baddeleyite-type hafnium dioxide, Zr_Hf–In_Hf complex, charge -1
functional: r2SCAN meta-GGA
Bader charge of O (mean over 2 atoms 4.1 Å from the defect's centre): -1.35 e
Bader charge of Hf (one atom 4.1 Å from the defect's centre): 2.63 e